Calculated properties

monoclinic HfO2 in P21/c, As on O's site, on the O site with 4 Hf neighbours at a mean 2.20 Å, net spin 0 μB at charge +3 and 1 μB at charge +2, in a metastable form at charge +2 / HISS (remark: it has rearranged away from the named sites; one charge is never the lowest (negative U); the host also self-traps holes; such values missed their lab check) / vertical emission energy for radiative capture of a hole by the defect in charge state +2: 2.29 eV / vertical optical transition energy for hole ionization at q = +3: 6.08 eV
wurtzite gallium(III) nitride, (Hᵢ + Ge_{Ga}) complex, spin magnetic moments of 1 and 0 μB in charge states +1 and 0, respectively, metastable in charge state +1 / DD-r2SCAN (remark: one charge is never the lowest (negative U); the pair isn't bound at some charges; such values missed their lab check) / vertical emission energy for radiative capture of an electron by the defect in charge state +1: 0.85 eV / E_abs for electron photoemission to the conduction band from q = 0 (vertical): 3.21 eV / vertical emission energy for radiative capture of a hole by the defect in charge state 0: 0.48 eV / vertical optical transition energy for hole ionization at q = +1: 2.84 eV
4H-SiC in P63mc, interstitial Mo, net spin 2 μB at charge +2 and 1 μB at charge +1 / HISS (remark: the spin is unsure; such values missed their lab check) / vertical emission energy for radiative capture of an electron by the defect in charge state +2: 2.16 eV / E_abs for electron photoemission to the conduction band from q = +1 (vertical): 2.83 eV / vertical emission energy for radiative capture of a hole by the defect in charge state +1: 0.85 eV / vertical optical transition energy for hole ionization at q = +2: 1.52 eV
β-trisilicon tetranitride, Au_{Si}, total magnetic moment 2 μB for q = +1 and 1 μB for q = 0 / r2SCAN meta-GGA (remark: the spin is unsure; such energies were too low in their lab check) / vertical emission energy for radiative capture of an electron by the defect in charge state +1: 4.56 eV / vertical optical transition energy for hole ionization at q = +1: 0.43 eV
alpha-quartz silicon dioxide, Y_{Si}, total magnetic moment 1 μB for q = 0 and 0 μB for q = -1 / DD-r2SCAN (remark: it has rearranged away from the named sites; such values missed their lab check) / vertical emission energy for radiative capture of an electron by the defect in charge state 0: 4.07 eV / E_abs for electron photoemission to the conduction band from q = -1 (vertical): 8.83 eV / vertical emission energy for radiative capture of a hole by the defect in charge state -1: 1.75 eV / vertical optical transition energy for hole ionization at q = 0: 6.51 eV
alpha-Al2O3 in R-3c, P on O's site, net spin 0 μB at charge +5 and 1 μB at charge +4 / HISS (remark: it has rearranged away from the named sites; an unsure charge correction; such values missed their lab check) / vertical emission energy for radiative capture of an electron by the defect in charge state +5: 5.32 eV / E_abs for electron photoemission to the conduction band from q = +4 (vertical): 8.15 eV / vertical emission energy for radiative capture of a hole by the defect in charge state +4: 1.30 eV / vertical optical transition energy for hole ionization at q = +5: 4.12 eV
monoclinic zirconium oxide in P2₁/c, Os_{Zr}, spin magnetic moments of 0 and 1 μB in charge states -2 and -3, respectively, metastable in charge state -2 / r2SCAN meta-GGA (remark: a lower electronic state was found; one charge is never the lowest (negative U); such energies were too low in their lab check) / vertical emission energy for radiative capture of an electron by the defect in charge state -2: 0.60 eV / E_abs for electron photoemission to the conduction band from q = -3 (vertical): 2.15 eV
diamond-cubic germanium in Fd3̄m, Se_{Ge}, total magnetic moment 0 μB for q = +2 and 1 μB for q = +1 / HSE06 hybrid DFT (remark: such energies were too low in their lab check) / vertical emission energy for radiative capture of an electron by the defect in charge state +2: 0.47 eV / E_abs for electron photoemission to the conduction band from q = +1 (vertical): 0.52 eV / vertical emission energy for radiative capture of a hole by the defect in charge state +1: 0.28 eV / vertical optical transition energy for hole ionization at q = +2: 0.33 eV
diamond cubic elemental silicon in Fd3̄m, (Hᵢ + Cᵢ) complex, total magnetic moment 0 μB for q = +1 and 1 μB for q = 0 / HISS (remark: such values missed their lab check) / vertical emission energy for radiative capture of an electron by the defect in charge state +1: 0.57 eV / E_abs for electron photoemission to the conduction band from q = 0 (vertical): 0.87 eV / vertical emission energy for radiative capture of a hole by the defect in charge state 0: 0.56 eV / vertical optical transition energy for hole ionization at q = +1: 0.86 eV
wurtzite aluminium nitride, Ge_{N}, total magnetic moment 0 μB for q = +5 and 1 μB for q = +4 / HSE06 hybrid DFT (remark: one charge is never the lowest (negative U); an unsure charge correction; such energies were too low in their lab check) / vertical emission energy for radiative capture of an electron by the defect in charge state +5: 2.68 eV / vertical optical transition energy for hole ionization at q = +5: 2.91 eV
beta-gallia in C2/m, Ag_{Ga}, Ga site, CN = 6 (O), d_avg = 2.00 Å, M = 1 μB (q = -1), 0 μB (q = -2) / DD-r2SCAN (remark: the host also self-traps holes; such values missed their lab check) / vertical emission energy for radiative capture of a hole by the defect in charge state -2: 2.76 eV / vertical optical transition energy for hole ionization at q = -1: 5.45 eV